First-principles data

dimolybdenum nitride (Mo<sub>2</sub>N) in I4<sub>1</sub>/amd, H randomly substituted for N, concentration 36% on the nitrogen sublattice, 12.0 per 100 sites overall / PBEsol (remark: the perfect host distorts too; even the perfect host changes shape in PBEsol, so it may not keep this structure) / r.m.s. atomic displacement √⟨u²⟩ relative to the lattice sites: 0.07 Å / largest principal strain against the perfect crystal at equal volume (in any cell, uncertain by up to 2 points): 1.3 %
surface-bound CH<sub>3</sub>C on the (321) facet of molybdenum, in-plane cell area 1.11 nm² / optB88-vdW//rev-vdW-DF2 / average formation energy per adsorbed species at 9.9 per square nanometre, relative to CH<sub>4</sub> and H<sub>2</sub> in the gas phase: 1.37 eV / average formation energy per adsorbed species at 10.8 per square nanometre, relative to CH<sub>4</sub> and H<sub>2</sub> in the gas phase: 1.54 eV
LaF<sub>3</sub> surface with (0001) orientation, top La atom (originally bonded to 9 F) carrying 1 NMe3, surface area of 1.33 nm² per cell / r2SCAN+rVV10 / net Bader charge on the La atom: 2.38 e / total ligand charge from Bader analysis: 0.07 e / outward atomic displacement of La: 0.15 Å / length of the shortest bond between La and a surface atom: 2.42 Å / number of surface atoms still bonded to the La atom: 8
SiCl4 adsorbed on bare monoclinic HfO2(-111), coverage 0.76 per nm², intact / r2SCAN+rVV10 (remark: at best metastable, as a reacted form is lower in r2SCAN+rVV10) / distortion energy of the surface on adsorption: 1.03 eV / ΔE<sub>def</sub> of the adsorbate: 2.34 eV / adsorbate-surface interaction energy E<sub>int</sub> at the adsorbed geometry: -5.17 eV / non-local van der Waals contribution to the adsorption energy: -0.53 eV / ΔZPE_ads: 0.02 eV / harmonic wavenumber of the highest-frequency adsorbate mode: 826 cm-1
an N dangling bond (backed by two Si) near the interface of SiO2 on Si3N4, 5.1 Å into the amorphous Si3N4 from interface 1 / HISS (remark: one site in one model; the glass itself may hold the carrier; the same calculation in HSE06 missed its lab check) / -1/-3 CTL referenced to the VBM of amorphous Si<sub>3</sub>N<sub>4</sub>: 4.60 eV
gas-phase dissociative ionization e⁻ + In(OMe)2 → In(OMe) + OCH3⁺ (rearranged) + 2 e⁻ / B2GP-PLYP-D3(BJ)//ωB97X-D3(BJ) (remark: not checked against measurements) / 0 K thermochemical threshold energy: 8.26 eV
Cl replacing Co at the coincidence heterointerface of CoAl(110) and the Si-terminated (111) face of 3C-SiC, one impurity atom per 0.90 nm², near-coincidence match of 8:11 surface cells, in-plane rotation 12.4°, misfit accommodated by straining SiC 3.1% and -3.3% / r2SCAN (remark: not checked against measurements; an idealized interface, with no sites tried inside the SiC; may not be fully relaxed; the host has moments that may be an artifact; the interface was relaxed in a higher electronic state) / free-surface segregation energy from a substitutional site in bulk CoAl (negative if bound), solute on the CoAl fracture surface: -6.36 eV
bixbyite indium oxide, titanium-for-indium substitution next to an oxygen self-interstitial, charge 0, spin 1/2, on the In site with 6 O at a mean 2.19 Å, about C1 symmetry, nucleus: O with 1 Ti at 1.95 Å, 1 O at 2.04 Å and 2 In at 2.12 to 2.23 Å, 2.04 Å from the atom with the most spin / HSE06 (remark: this charge is never the stable one) / p-projected spin magnetization within the atom's PAW sphere: 0.395 electrons
unpassivated, adsorbate-free p(2x2) Si<sub>0.5</sub>Ge<sub>0.5</sub>(100) with buckled surface dimers, reaction SiH2Cl2 → SiH2Cl* + Cl*, A = 1.22 nm² per cell / optB88-vdW//r2SCAN+rVV10 (remark: not checked against measurements; one random arrangement of the alloy) / reaction energy from the separated reactants to the adsorbed products: -1.73 eV
isolated system of one neutral carbon atom and one neutral bismuth atom, lowest-lying state found, measured from the free-atom dissociation limit / scalar-relativistic CCSD(T) (remark: not checked against measurements) / pair interaction energy at an interatomic distance of 0.3 Å: 3238.7 eV / pair interaction energy at an interatomic distance of 0.35 Å: 2197.4 eV / pair interaction energy at an interatomic distance of 0.4 Å: 1547.1 eV / pair interaction energy at an interatomic distance of 0.45 Å: 1122.9 eV / pair interaction energy at an interatomic distance of 0.5 Å: 831.8 eV / pair interaction energy at an interatomic distance of 0.6 Å: 472.7 eV
gas-phase reaction SnCl3(NC4H8) → SnCl3 + NC4H8, NC4H8: pyrrolidino / a collision-limit estimate on r2SCAN-D4//PBE0-D3(BJ) (remark: not checked against measurements) / upper bound on log10(k∞/s⁻¹) at 200 °C: -3.4 / upper bound on log10(k∞/s⁻¹) at 300 °C: 0.7 / upper bound on log10(k∞/s⁻¹) at 400 °C: 3.5
MeCHO adsorbed on Si(100)-(2×1), with one H on each dimer atom, coverage 0.85 per nm², intact / RPBE-D3//r2SCAN+rVV10 (remark: not checked against measurements; at best metastable, as a reacted form is lower in r2SCAN+rVV10) / energy of adsorption, negative when adsorption is favorable: -0.22 eV
amorphous InGaZnO4 (cooled at 3 K/ps), O atom (bonded to 2 In and 1 Ga; to 2 In, 1 Ga and 1 Zn without the defect; 2.92 Å from the defect) at an O vacancy (charge 0; the missing O was bonded to 3 In; nearest metals In at 1.7 Å, In at 2.1 Å, In at 2.4 Å, Ga at 2.9 Å and Ga at 3.5 Å) / LAK on r2SCAN geometries (remark: such values missed their lab check; a learned potential made the glass) / ¹⁷O quadrupole coupling constant (C_Q): 3.16 MHz
a-GaZnO (Ga:Zn = 5:1), Ga atom (neighbours O at 1.82, 1.82 and 1.90 Å; H at 1.98 Å; nearest metal Ga at 2.73 Å; 1.61 Å from the defect) at an O vacancy holding one H (charge 0; as H on metal; the missing O was bonded to 3 Ga and 1 Zn; nearest metals Ga at 1.6 Å, Ga at 1.9 Å, Ga at 2.3 Å, Zn at 2.7 Å and Ga at 3.4 Å) / LAK on r2SCAN geometries (remark: not checked against measurements; a learned potential made the glass; the isotropic part lacks core polarization; this form is never the stable one in HSE06) / a<sub>iso</sub> for ⁶⁹Ga: 462 MHz / smallest-magnitude principal value of the ⁶⁹Ga hyperfine tensor: 422 MHz / ⁶⁹Ga hyperfine coupling A<sub>yy</sub> (intermediate-magnitude principal value): 428 MHz / largest-magnitude principal component of the gallium-69 hyperfine interaction: 537 MHz
a-Si<sub>3</sub>N<sub>4</sub> slab terminated by NH<sub>2</sub> (4.3 nm⁻²) and NH (4.3 nm⁻²), reaction Ru(tmm)(CO)3 → Ru(tmm)(CO)2* + CO (Ru(tmm)(CO)3 = tricarbonyl(trimethylenemethane)ruthenium) at a full inhibitor layer of butylamine (bound by BuNH2 → C4H11N*; 1.7 per nm²), less one molecule per cell,, 1.16 nm² surface unit cell, gas-phase pressure of 10 Pa / transition-state theory on ωB97M-V//r2SCAN+rVV10 (remark: not checked against measurements; its edge-sharing tetrahedra may be unusually reactive; one patch of a glass that a learned potential made; other bonds change too; the slab has a lower form; with estimated vibrations) / Arrhenius activation energy for product desorption into the gas phase at 250 °C: 0.18 eV / log10 of the desorption rate constant of the gaseous product in s⁻¹ at 250 °C: 12.5
gas-phase reaction ZnCl(NEt2) → ZnHCl + EtN=CHMe / transition-state theory on ωB97M-V//PBE0-D3(BJ) (remark: not checked against measurements) / log10 of the high-pressure-limit rate constant in s⁻¹ at 200 °C: -6.4 / log10 of the high-pressure-limit rate constant in s⁻¹ at 300 °C: -2.9 / log10 of the high-pressure-limit rate constant in s⁻¹ at 400 °C: -0.4
nitrided SiO2 on the polar faces of 4H-SiC, C atom (bonded to 1 C at 1.65 Å and 3 Si at 1.92 to 1.93 Å; bonded to the added C; 6.3 Å into the 4H-SiC from the interface at the Si face (0001) of 4H-SiC) at C on Si's site (charge 0; 5.8 Å into the 4H-SiC from the interface at the Si face (0001) of 4H-SiC) in a stack / PBEsol ΔSCF on HSE06 geometries (remark: atoms' shifts narrowly missed their lab check; one small model of the interface) / C 1s core-level shift (CLS) referenced to the average binding energy inside the 4H-SiC with the defect absent: 0.62 eV / initial-state component of the C 1s binding-energy shift, referenced to the average peak position inside pristine 4H-SiC: 0.72 eV / final-state (FS) part of the carbon 1s photoemission line shift from the interior average of the 4H-SiC in the absence of the defect: -0.10 eV
the gas-phase dissociative electron attachment e⁻ + In(OH) → In + OH⁻ / r2SCAN-D4//ωB97X-D3(BJ) (remark: not checked against measurements) / 0 K thermochemical threshold energy: 2.35 eV
HBr on unpassivated, bare Ru(0001), associative (non-dissociative) adsorption at 0.99 nm⁻² / RPBE (remark: the same calculation in r2SCAN+rVV10 missed its lab check; at best metastable, as a reacted form is lower in r2SCAN+rVV10) / energy of adsorption, negative when adsorption is favorable: -0.01 eV
the reaction SiClF3* → SiF3* + Cl* on Si/Ti-terminated C54-TiSi2(131) (axes a < b < c) / RPBE//rev-vdW-DF2 (remark: not checked against measurements) / reaction energy for separately adsorbed reactants and products: -1.58 eV
Ge(110) with H termination away from the reaction site, reaction Ge2H6(g) → Ge2H5* + H* (dissociative adsorption) at two bonded surface atoms (bare Ge and bare Ge), A = 1.36 nm² per surface cell / rev-vdW-DF2//r2SCAN+rVV10 (remark: r2SCAN+rVV10 missed its lab check on barriers) / transition-state energy relative to the adsorbed state: 0.77 eV / TS energy vs. separated reactants: 0.40 eV / reverse activation barrier E<sub>a</sub>(rev): 1.82 eV / overall energy barrier (largest rise from any state to a later one): 0.77 eV
slab model of the tetragonal Hf<sub>0.5</sub>Zr<sub>0.5</sub>O<sub>2</sub> (110) surface (P42/nmc, free-standing, 12 cation layers), Miller indices referred to a 3.6 × 3.6 × 5.2 Å cell, alternating Hf and Zr planes, clean surface / r2SCAN+rVV10 (remark: not checked against measurements; it may have no barrier to the lower form; only metastable) / surface energy σ (mean of both faces): 2.0 J/m^2 / ΔE vs. bulk monoclinic (P21/c): 366.0 meV per cation / energy relative to the most stable structure found for this film: 53 meV per cation / absolute vacuum-level difference between the two surfaces: 0.20 eV
a-SiCN:H (39 at.% H, Si<sub>36</sub>N<sub>22</sub>C<sub>28</sub>H<sub>54</sub>), reaction Si-N + H2S → Si-SH + H-N of one molecule with one Si-N bond, 3 typical bonds, averaged / PBE0-D3(BJ) on r2SCAN+rVV10 geometries (remark: barely checked against measurements; the glass is a bond-switching model; probably about 0.2 eV too low, to judge by coupled cluster on molecules; many such bonds gave no path; at some sites the attacked bond doesn't fully break) / E<sub>act</sub> with respect to the molecule's most favorable state next to the bond: 1.70 eV
loss of N(CH<sub>3</sub>)<sub>3</sub> from surface-bound AlH<sub>2</sub>(N(CH<sub>3</sub>)<sub>3</sub>), giving AlH<sub>2</sub>* + N(CH<sub>3</sub>)<sub>3</sub>*, on Al/Co-terminated CoAl(110) / r2SCAN+rVV10//rev-vdW-DF2 (remark: the same calculation in rev-vdW-DF2 missed its lab check; the slab's lower magnetic state isn't used) / transition-state energy relative to the adsorbed reactant: 0.99 eV